Computed values

According to rev-vdW-DF2, a neutral Ni antisite on the Nb site (site 2 of 2) in niobium nickel antimonide Nb3Ni5Sb5 in C2, monoclinic (26 atoms per supercell) (remark: doubtful) has a net spin moment of the cell of 0.446 μB and a largest spin moment on one atom of 0.178 μB. According to TASK, a neutral Cr antisite on the Sn site in zinc chromium tin oxide ZnCr2SnO6 in R3, rhombohedral (40 atoms per supercell) has a net spin moment of the cell of 26 μB and a largest spin moment on one atom of 3.093 μB. According to M06-2X, a H dopant on an O site (site 2 of 2) in ramsdellite TiO2 in Pnma, orthorhombic (1 out of 16) has a net spin moment of the cell of 1 μB and a largest spin moment on one atom of 0.453 μB. According to HISS, a neutral P vacancy (site 2 of 2) in In8N3P2As3 in Pm (32-atom cell) (remark: doubtful) has a net spin moment of the cell of 0.500 μB and a largest spin moment on one atom of 0.063 μB. According to HSE06+D3(BJ), a Cl dopant on a S site (site 3 of 3) in ZrPtS3Se in P3m1, trigonal (1 out of 12) (remark: doubtful) has a net spin moment of the cell of 0.500 μB and a largest spin moment on one atom of 0.082 μB. At the DFT-PBEsol level, a Sn dopant on an In site (next to 4 P) in In2Al5P4Sb3 in Cm, monoclinic (10% Sn doping) shows a net spin moment of the cell of 0.990 μB and a largest spin moment on one atom of 0.123 μB. At the DFT-HSE06 level, a neutral Au antisite on the Sb site in barium gold antimonide Ba2AuSb in Fm-3m, cubic (32 atoms per supercell) (remark: doubtful) shows a net spin moment of the cell of 2 μB. According to DFT-PBEsol, a Se dopant on a Cl site (next to 2 Cd) in potassium cadmium chloride K2CdCl4 in C2/m, monoclinic (1 out of 16) has a net spin moment of the cell of 1 μB and a largest spin moment on one atom of 0.583 μB. At the DFT-PBEsol level, Mn substituting for Mg in MgVO3 in Cmcm (1 in 6) shows a net spin moment of the cell of 11 μB and a largest spin moment on one atom of 3.896 μB. At the DFT-r2SCAN level, H substituting for O (5-fold site) in Rb2Sb2Al2O7 in P-3m1 (1 in 14) shows a net spin moment of the cell of 1.001 μB and a largest spin moment on one atom of 0.307 μB. At the DFT-r2SCAN level, a Na dopant on a Hf site in zircon-type HfSiO4 (16.7% Na doping) shows a net spin moment of the cell of 2.979 μB and a largest spin moment on one atom of 0.429 μB. At the DFT-r2SCAN level, a Ce dopant on a Sr site in cubic perovskite SrSiO3 (1 out of 8) (remark: doubtful) shows a net spin moment of the cell of 1.482 μB and a largest spin moment on one atom of 1.126 μB. At the DFT-r2SCAN level, a neutral H interstitial in V3MnGa2C2 in P3m1 (32-atom cell) (remark: doubtful) shows a net spin moment of the cell of 11.19 μB. According to DFT-HSE06, an I dopant on a S site (next to 1 Mn and 2 Ti) in titanium manganese sulfide TiMnS4 in P2/m, monoclinic (1 out of 24) has a net spin moment of the cell of 19 μB and a largest spin moment on one atom of 3.620 μB. According to rVV10, a Te dopant on an I site in LaFBrI in R3m, rhombohedral (1 out of 7) has a net spin moment of the cell of 1 μB and a largest spin moment on one atom of 0.577 μB. According to r²SCAN+D3(BJ), a neutral vacancy on the At sublattice (1-fold site) in HfAt4 in P-1, triclinic (30 atoms per supercell) has a net spin moment of the cell of 1 μB and a largest spin moment on one atom of 0.323 μB.